Simulation summary

We ran r²SCAN on Sc₂Pd₃Al [P3̄m1] and found that its ΔHf is -0.93 eV atom⁻¹.

We ran r2SCAN+rVV10 on C₁₄H₁₄F₃NO₂ [P1̄] and found that its ΔHf is -0.36 eV atom⁻¹.

When CuMnWO₆ [P4₂nm] is calculated with r2SCAN+U, the ΔHf is -1.72 eV atom⁻¹.

We ran r²SCAN on VCu₃Au₄ [Pmma] and found that its ΔHf is -0.06 eV atom⁻¹.

We ran r2SCAN+rVV10 on RbSbS₂ [P1̄] and found that its ΔHf is -0.87 eV atom⁻¹.

We ran r²SCAN on LaAg2PuO2Se2 [P4mm] and found that its ΔHf is -2.08 eV atom⁻¹.

We ran r²SCAN on BaPdAuAl₂ [P4/nmm] and found that its ΔHf is -0.69 eV atom⁻¹.

We ran r2SCAN+rVV10 on LiTlSnSe₂ [C2/m] and found that its ΔHf is -0.72 eV atom⁻¹.

We ran r²SCAN on Sr₄MgTi₃O₁₂ [Im3̄m] and found that its ΔHf is -3.12 eV atom⁻¹.

When C9H6FeO8 [P-1] is calculated with r2SCAN+rVV10, the ΔHf is -0.55 eV atom⁻¹.

When Zn(NH₃)CO₃ [Pna2₁] is calculated with r2SCAN+rVV10, the ΔHf is -1.08 eV atom⁻¹.

When VCoRuSi [F4̄3m] is calculated with r²SCAN, the ΔHf is -0.54 eV atom⁻¹.

When Ba₅Ge₄ [C2/m] is calculated with r²SCAN, the ΔHf is -0.66 eV atom⁻¹.

When Pd₈BBi₂ [C2/m] is calculated with r²SCAN, the ΔHf is -0.22 eV atom⁻¹.

We ran r²SCAN on Ti2FeGa2 [I41/amd] and found that its ΔHf is -0.36 eV atom⁻¹.

We ran r²SCAN on Ti₃Al₅ [P4/mmm] and found that its ΔHf is -0.43 eV atom⁻¹.

We ran r²SCAN on Li₂CdPb [Fm3̄m] and found that its ΔHf is -0.30 eV atom⁻¹.

When LaMgPt₂ [R3̄m] is calculated with r²SCAN, the ΔHf is -1.05 eV atom⁻¹.

We ran r²SCAN on SrCo₃Ga₂ [P6/mmm] and found that its ΔHf is -0.07 eV atom⁻¹.

When EuAl₂Br₈ [P2/c] is calculated with r2SCAN+rVV10, the ΔHf is -1.56 eV atom⁻¹.

We ran r²SCAN on Pd₂CuIn [P4/mmm] and found that its ΔHf is -0.43 eV atom⁻¹.

When Er₃Cu₄Sn₄ [C2/m] is calculated with r²SCAN, the ΔHf is -0.54 eV atom⁻¹.

We ran r2SCAN+rVV10 on SbOSe [C2] and found that its ΔHf is -0.79 eV atom⁻¹.

We ran r2SCAN+rVV10 on C₃H₁₆N₂O₈P₂ [C2/c] and found that its ΔHf is -1.01 eV atom⁻¹.

We ran r²SCAN on Pd5CuBi2 [Pmma] and found that its ΔHf is -0.18 eV atom⁻¹.

We ran r²SCAN on Y2Pt3AuSn4 [P-4m2] and found that its ΔHf is -0.76 eV atom⁻¹.

When C₁₄H₁₃BClF₂N₃O [P1̄] is calculated with r2SCAN+rVV10, the ΔHf is -0.37 eV atom⁻¹.

We ran r²SCAN on Sc₄RhGa₃ [Pmm2] and found that its ΔHf is -0.73 eV atom⁻¹.

We ran r²SCAN on ZrZnPN [R3̄m] and found that its ΔHf is -1.10 eV atom⁻¹.

We ran r²SCAN on ScTiGe₄ [Amm2] and found that its ΔHf is -0.49 eV atom⁻¹.

When AsPSe₄ [C2/c] is calculated with r2SCAN+rVV10, the ΔHf is 0.03 eV atom⁻¹.

When La₃Ir₄P₄ [Immm] is calculated with r²SCAN, the ΔHf is -1.24 eV atom⁻¹.